Simulation summary

Crystal  Symmetry  System  Method  D(E) averaged from about 0.4 eV below to about 0.4 eV above E$_{F}$ [states/eV per atom]
tetragonal Zr$_{4}$Ti$_{4}$CuAg$_{3}$  I4mm, No. 107  -  AM05  0.938
Cu3ZnAl2  Imma  -3.6% biaxial strain in the (001) plane  AM05  0.186